Computed values

Q: What does DFT (PBEsol) give for the band of the antisymmetric N-C stretch of CH2 bonded to C and N (mixed with the rock of CH3 bonded to C; one mode per cell) at the reacting site after the step O-H* + SiMe3(NEt2) → O-SiMe2(NEt2)* + CH4 on hydroxylated (101) face of α-cristobalite SiO2 with 4.9 OH nm⁻² present as single silanols (1.6 nm² cell) (remark: such values missed their lab check in r2SCAN+rVV10; the product may have lower forms)?
A: The harmonic frequency ω is 1133 cm-1.